Ni2ZrSn [Fm-3m], compare: mixture by RPBE -> RPBE band gap 0.00 eV; vs lab value: band gap 0 eV (Heusler, a metal, no gap)